Computed values

At the r2SCAN+D3(BJ)-ATM level, GaInCd2Ag2 (space group Pm, monoclinic) (under biaxial strain of +3.6% in the (001) plane, other dimensions fixed) shows a density of states within about 0.2 eV of the Fermi level of 0.310 states/eV per atom, an energy relative to the unstrained cell of 19.43 meV/atom and a mean in-plane stress, positive in tension of 3.961 GPa.